Simulation summary

With r²SCAN, we obtain for a vacant N site next to substitutional C on the N site (Va_N–C_N) in cubic BN (F4̄3m, #216) (charge +1, Cs symmetry, local vibrational mode: the only one, mainly a stretch of B-C) (remark: may lie within the host's longitudinal optical band) a share of the mode's kinetic energy (on the defect's C) of 0.42, a share of the mode's kinetic energy (on a B 1.49 Å from the defect's C) of 0.37, a share of the mode's kinetic energy (on a B 1.55 Å from the defect's C) of 0.02 and an angle of the motion from a ⟨111⟩ direction (for the defect's C) of 25 degrees. Calculations on diffusion of the Ti vacancy along the coincidence interface of C54 TiSi2(001) with Si-terminated 3C-SiC(111) (supercell of 3:7 surface unit cells, 10.7° in-plane rotation, 1.6% and 1% strain applied to SiC, indexed with a < b < c) with r²SCAN (remark: this method missed its lab check; an idealized interface) yield a migration barrier (along [110]) of 2.77 eV, a migration barrier (in the plane, perpendicular to [110]) of 2.06 eV, a migration barrier in the easiest direction minus the bulk's of -1.78 eV and a migration barrier in the easiest direction minus the bulk's, plus the segregation energy of -3.95 eV.